Simulation summary

Crystal & Case & Functional & Remark & Result \\
\hline
bare bixbyite Y2O3(111) & etch step PF3(g) → F (on 3 Y) + PF2 (on 1 O and 1 Y) (PF3 breaking its P-F bond), 1.94 nm² cell & rev-vdW-DF2//r2SCAN+rVV10 & not checked against measurements; the adsorbed state is a chemically bound adduct; the path starts from an adduct & initial-state adsorption energy Ead (negative for binding) -1.08 eV \\
Si0.5Ge0.5(100)-(2×1), with one Cl on each dimer atom & etch step (*Si)GeCl3 + Cl(g) → *Si• + GeCl4(g) (Cl• breaking the last Ge-Si back bond, from the Ge side; once the site has reacted with 2 Cl2), at a site where one Ge atom starts bonded to Cl at 2.17, Cl at 2.18, Cl at 2.19, Si at 2.53 Å, 1.22 nm² cell & RPBE//r2SCAN+rVV10 & not checked against measurements; includes the strain of a crowded layer; one random arrangement of the alloy; without the halogen atom's spin-orbit coupling & binding energy of the reactant on the surface before reaction (negative if bound) -0.11 eV; ΔE_rxn (separated reactants → separated products) -5.28 eV; energy of the adsorbed product state with respect to the separated reactants -5.08 eV \\
H-terminated InN(0001) & reaction NH3(g) + H* → NH2* + H2(g) (exchange with a surface group; the molecule's H atom bonds to the surface group's H atom, and the rest of the molecule stays on the surface) at a surface In atom, H on three top atoms in four, 1.30 nm² cell & HSE06-D3(BJ)//r2SCAN+rVV10 & not checked against measurements & pre-reaction adsorption energy, negative when bound -1.64 eV; ΔE_rxn from the separated reactants to the separated products -0.40 eV; pre-desorption reaction energy, from separated reactants to adsorbed products -0.49 eV; energy needed to release the adsorbed product into the gas phase 0.09 eV \\
β-Si3N4(0001) with 6.0 NH2 and 6.0 NH per nm² & reaction Ga-N-H* + SiH2Cl2 → Ga-N-SiH2Cl* + HCl (next cycle's ligand exchange; following N-H* + GaMe3 → N-GaMe2* + CH4 and then N-GaMe2* + NH3 → N-GaMe(NH2)* + CH4 and then N-GaMe(NH2)* + NH3 → N-Ga(NH2)2* + CH4; the grafted Ga is bonded to one N and one NH2 of the surface), 1.50 nm² cell & rev-vdW-DF2//r2SCAN+rVV10 & not checked against measurements & reactant Ead (negative for exothermic adsorption) -1.32 eV; ΔE_rxn (separated reactants → separated products) -0.06 eV; reaction energy ΔE at the best site sampled, with reactants and products at infinite separation -0.14 eV; pre-desorption reaction energy E_rxn (vs. separated reactants) -1.12 eV; energy change on desorption of the product molecule (adsorbed → gas) 1.06 eV \\
otherwise hydrogen-covered silicon (001)-(2×1) surface & reaction GeH3Cl(g) → GeH3* + Cl* (dissociative adsorption) at neighbouring atoms of two dimers in one row (bare Si and bare Si), 2.36 nm² cell & rev-vdW-DF2//r2SCAN+rVV10 & not checked against measurements & pre-reaction adsorption energy, negative when bound -0.62 eV; energy change on going from the separated reactants to the product -2.92 eV \\
amorphous SiO2 with a surface OH density of 4.1 nm⁻² & reaction (O)2SiH(NMe2)* + H2O → (O)2SiH(OH)* + HNMe2 (co-reactant's ligand exchange; following O-H* + SiH(NMe2)3 → O-SiH(NMe2)2* + HNMe2 and then O-H* + O-SiH(NMe2)2* → (O)2SiH(NMe2)* + HNMe2; the grafted Si is bonded to two O of the surface), 1.45 nm² cell & rev-vdW-DF2//r2SCAN+rVV10 & not checked against measurements; one patch of a glass that a learned potential made & reactant Ead (negative for exothermic adsorption) -0.53 eV; ΔE_rxn (separated reactants → separated products) -0.29 eV; reaction energy ΔE at the best site sampled, with reactants and products at infinite separation -0.39 eV; pre-desorption reaction energy E_rxn (vs. separated reactants) -1.03 eV; energy change on desorption of the product molecule (adsorbed → gas) 0.74 eV \\
bixbyite In2O3(111) ALD starting surface with 3.4 bridging hydroxyls (OH) per nm² & reaction OH* + AcOH → OAc* + H2O (surface group's replacement), 1.78 nm² cell & RPBE//r2SCAN+rVV10 & not checked against measurements; a more strongly bound state lies off this path & pre-reaction adsorption energy, negative when bound -0.11 eV \\
AlN(10-10), with one OH on each top Al and one H on each top N & reaction O-H* + InMe3 → O-InMe2* + CH4 (first ligand exchange), 0.93 nm² cell & HSE06-D3(BJ)//r2SCAN+rVV10 & not checked against measurements & pre-reaction adsorption energy, negative when bound -1.04 eV; ΔE_rxn from the separated reactants to the separated products -1.84 eV; pre-desorption reaction energy, from separated reactants to adsorbed products -1.98 eV; energy needed to release the adsorbed product into the gas phase 0.14 eV \\
bare Pd(111) & reaction WCl5 → WCl4* + Cl* (dissociative adsorption), 1.05 nm² cell & rev-vdW-DF2//r2SCAN+rVV10 & not checked against measurements; its electronic state is in doubt & pre-reaction adsorption energy, negative when bound -3.03 eV; energy change on going from the separated reactants to the product -2.95 eV; reaction energy relative to the separated reactants, product at the best site found -3.44 eV \\
bare anatase TiO2(001) & etch step *TiF2 + HF(g) → *TiF2-F + H (on 1 F) (HF splitting its H-F bond; once the site has reacted with 2 HF), 1.28 nm² cell & RPBE//r2SCAN+rVV10 & not checked against measurements; the surface is metastable, as it has a lower form & binding energy of the reactant on the surface before reaction (negative if bound) -0.27 eV \\
fluorinated w-ZnO(10-10) (11.9 F/nm²) & ligand transfer F* + Sn(CH3)4 → CH3* + SnF(CH3)3, which hands CH3 to a top Zn atom (originally bonded to 4 F and 1 O), 1.34 nm² cell & HSE06-D3(BJ)//r2SCAN+rVV10 & not checked against measurements; the surface is metastable, as it has a lower form & binding energy of the reactant on the surface before reaction (negative if bound) -0.54 eV; ΔE_rxn (separated reactants → separated products) 0.51 eV; energy of the adsorbed product state with respect to the separated reactants -0.41 eV; energy of the desorbed gaseous product relative to its adsorbed state 0.92 eV; energy change of reaction at infinite separation of reactants and products, using the lowest-energy form of the surface found 0.41 eV \\
(110)-oriented MgF2 surface & ligand transfer F* + SiCl3(CH3) → Cl* + SiFCl2(CH3), which hands Cl to a top Mg atom (originally bonded to 5 F), 1.58 nm² cell & RPBE//r2SCAN+rVV10 & not checked against measurements & binding energy of the reactant on the surface before reaction (negative if bound) 0.06 eV; energy of the adsorbed product state with respect to the separated reactants 0.63 eV \\